Computed values

[r²SCAN molecular dynamics] chlorinated m-HfO₂(1̄11) with 2.3 singly coordinated and 6.9 bridging Cl per nm², recoil ejection of O from the surface, kick 50° from the outward normal at a random open azimuth to the O atom with 3 O-Hf bonds to the surface, 2.20 Å below the highest atom, 1.31 nm² cell at 0 K, single trajectory after a 14.02 eV recoil (remark: may be off, as the trajectory didn't conserve energy well): magnetization integrated over the atomic spheres of the O at 6.41 fs = 0.00 μB, magnetization integrated over the atomic spheres of the O at 12.99 fs = 0.00 μB, magnetization integrated over the atomic spheres of the O at 22.59 fs = 0.00 μB, magnetization integrated over the atomic spheres of the O at 36 fs = 0.00 μB, magnetization integrated over the atomic spheres of the O at 49.25 fs = 0.00 μB, magnetization integrated over the atomic spheres of the O at 69.83 fs = 0.00 μB